Calculated properties

When elemental manganese (Mn) (space group Pm-3n, cubic) is calculated with DFT (r2SCAN), the density of electronic states g(E) within roughly 0.2 eV on either side of the Fermi level is 1.741 states/eV per atom. When Tl4RuO4 (space group C2/m, monoclinic) is calculated with DFT (r2SCAN), the density of electronic states g(E) within roughly 0.2 eV on either side of the Fermi level is 0.230 states/eV per atom and the largest atomic spin magnetic moment is 1.596 μ_B. When Co2Ag3Cu2 (space group C2/m) is calculated with DFT-PBEsol, the density of electronic states g(E) within roughly 0.2 eV on either side of the Fermi level is 0.978 states/eV per atom, the spin polarisation near the Fermi level is -69.78 % and the largest atomic spin magnetic moment is 1.627 μ_B. We ran r²SCAN+SOC on MoCo4Al5 (space group P4/mmm, tetragonal) (remark: doubtful: the cells may be in different spin or electronic states, so their differences needn't come from the stated change) and found that its density of electronic states g(E) within roughly 0.2 eV on either side of the Fermi level is 0.556 states/eV per atom. We ran OFR2 on ordered LaAl0.75Ga0.25 (space group C2/m, monoclinic) and found that its density of electronic states g(E) within roughly 0.2 eV on either side of the Fermi level is 0.510 states/eV per atom. We ran MS0 on UAsTe (space group P4/nmm, tetragonal) (+4.5% biaxial strain in the (001) plane, other dimensions held) and found that its density of electronic states g(E) within roughly 0.2 eV on either side of the Fermi level is 1.018 states/eV per atom, its spin polarisation near the Fermi level is 83.31 %, its largest atomic spin magnetic moment is 2.427 μ_B, its strain energy is 44.79 meV/atom and its mean in-plane normal stress in the tension-positive convention is 6.040 GPa. Experiment gives unstrained UAsTe (UGeTe type, I4/mmm) an ordered moment of 1.6 μB (for U). We ran DFT (LDA) on Ti3Ir2NiZn2Si (space group Amm2) and found that its density of electronic states g(E) within roughly 0.2 eV on either side of the Fermi level is 0.576 states/eV per atom. When FeCoZn (space group P3m1, trigonal) is calculated with SOGGA11, the density of electronic states g(E) within roughly 0.2 eV on either side of the Fermi level is 1.000 states/eV per atom, the spin polarisation near the Fermi level is -56.55 % and the largest atomic spin magnetic moment is 2.402 μ_B.